Calculations on C_{i}× in V3P [I-4] (simulation box of 32 atoms) with vdW-DF2 yield a mean density of states in a window of roughly ±0.4 eV centred on E_F of 0.860 states/eV per atom.

With PBEsol, we obtain for a (10-11) surface slab of PtAg2 (thickness ≈ 11 Å, indexed as {511} in the underlying cubic cell) a mean density of states in a window of roughly ±0.2 eV centred on E_F of 0.395 states/eV per atom.

Calculations on Sr_{Ba}× in Ba2SrAg6 [P-31m] (pure-element reservoirs, 27-atom supercell) with HSE06 (remark: doubtful: it includes the strain energy of another functional's geometry) yield a defect formation energy of -0.01 eV.

Calculations on Mo substituting for Zr in SrZrO3 [Pnma] (25% Mo) with DD-RSH-CAM yield a calculated HOMO-LUMO energy gap ΔE_HL of 2.672 eV and a total magnetic moment per cell of 2 μ_B.

With r2SCAN+rVV10, we obtain for v_{Sn}× in Ba3MnSn2O9 [P-3m1] (simulation box of 30 atoms) a total magnetic moment per cell of 5.92 μ_B and a largest on-site spin moment of 2.612 μ_B.

Calculations on v_{Ti}× (next to 6 Au, 6 Ti and 2 Zr) in ZrTi3Au4 [P4mm] (pure-element reservoirs, 32-atom supercell) with BEEF-vdW (remark: doubtful: it includes the strain energy of another functional's geometry) yield a defect formation energy of 2.23 eV.

Calculations on the Nb2WMo8(001) surface [C2/m] (6.8 Å slab) with HSE06 yield a mean density of states in a window of roughly ±0.2 eV centred on E_F of 0.752 states/eV per atom.

Calculations on Bi_{Sb} (5-fold site) in Ba2ScPd4Sb3 [P-4m2] (with 6.67% bismuth) with HSE06 yield a mean density of states in a window of roughly ±0.4 eV centred on E_F of 0.420 states/eV per atom.

Calculations on MnRhNiGa [F-43m] with MACE-MPA-0 (machine-learned potential) yield an atomic volume of 13.3 Å³/atom.

Calculations on In6AlGaPtO8 [F-43m] with HSE06 yield a Debye temperature (elastic) of 396.6 K.

Calculations on Ni_{Ta} in D022 tantalum trialuminide (1 of 9 replaced) with AM05 yield a mean density of states in a window of roughly ±0.4 eV centred on E_F of 0.233 states/eV per atom.

With r2SCAN+rVV10, we obtain for the RbPdF6(11-20) surface [R-3m] (7.7 Å slab) a surface energy γ of 0.20 J m⁻².

With PBEsol, we obtain for the (001) surface plane of layered perovskite potassium tetrafluoronickelate(II) (19.4 Å slab) (remark: not the ground state) a largest on-site spin moment of 1.652 μ_B.

Calculations on BaMgZn2Al2 [P-3m1] with HSE06 yield a mean density of states in a window of roughly ±0.4 eV centred on E_F of 0.400 states/eV per atom.

Calculations on Sn_{Ca} in CaLa2RuO6 [P21/c] (1 of 4 replaced) with optB88-vdW yield a total magnetic moment per cell of 6 μ_B and a largest on-site spin moment of 1.278 μ_B.

Calculations on WMo2VS8 [P-6m2] with HSE06+D3(BJ) yield a mean density of states in a window of roughly ±0.4 eV centred on E_F of 0.036 states/eV per atom, a spin polarisation near the Fermi level of 0.98 % and a largest on-site spin moment of 1.086 μ_B.